First-principles data

SCAN gives hexagonal Mo1 N2 Ti1 in P-6m2, #187 an atomic volume of 10 A^3/atom.

MACE-MPA-0 (machine-learned potential) gives cubic Al4 N3 P1 in P-43m, #215 a Hill-averaged shear modulus GH of 70.92 GPa, an isotropic Young's modulus in the Voigt–Reuss–Hill (VRH) scheme of 184.2 GPa, an elastic stiffness coefficient c11 of 207.6 GPa, an elastic stiffness coefficient c12 of 125.2 GPa, an elastic stiffness coefficient c44 of 102.0 GPa and a Poisson's ratio νH in the Hill approximation of 0.299.

vdW-DF-cx gives tetragonal Pb1 Se2 Zn1 in P4mm, #99 (at 2 GPa) an atomic volume of 25 A^3/atom.

DFT (PBE) predicts that tetragonal La2 Ni1 S4 in I4/mmm, #139 (-3% uniaxial strain along [001], other dimensions held) has a D(E) averaged from about 0.2 eV below to about 0.2 eV above EF of 0.699 states/eV per atom, a spin polarization around the Fermi energy of -52.33 %, a largest on-site spin moment of 0.703 μB, an E(ε) − E(0) of 6.991 meV/atom and a uniaxial tensile stress (negative in compression) of -3.348 GPa.

PET-OMat-S (machine-learned potential) predicts that cubic Ga1 Mn1 Ni2 in Fm-3m, #225 (-1% biaxial strain in the (001) plane) has an atomic volume of 12 A^3/atom.

rVV10 predicts that monoclinic Hg6 Se5 Sn2 Te3 in Pm, #6 has a formation energy per atom of -0.1 eV atom⁻¹.

HSE06 hybrid DFT gives a nanosheet of Sb1 Sc1 Se1 Te2 (+0.5% uniaxial strain along a shortest lattice vector) (remark: doubtful) an electron affinity of 5.0 eV.

DFT (PBEsol) predicts that trigonal C1 Ge3 in P3m1, #156 (+3% shear strain between [1-100] and [0001]) has an average nearest-neighbor distance of 2.114 Å, a shortest Ge nearest-neighbour distance of 1.980 Å and a longest Ge bond length in the first coordination shell of 2.455 Å.